Computed values

## Nb3TaCP3 in R3m
MS2 results
DOS within ~0.2 eV of E_F: 0.512 states/eV per atom